DFT results

Nb_2 cluster on the clean InP(110) surface, most stable isomer identified, with any surface reaction by r2SCAN+rVV10 (remark: an atom lies within the surface; the lowest form lies wholly beneath the top layer; it reacts with the surface, and a lower structure may well be missing) → shortest Nb-Nb distance in the cluster 3.00 Å, minimum distance to surface P atoms 2.40 Å, qB(cluster) 2.35 e, net spin magnetization of the cluster by Hirshfeld partitioning 0.0 μB, adhesion energy relative to the free cluster frozen in its supported geometry (positive = bound) 10.32 eV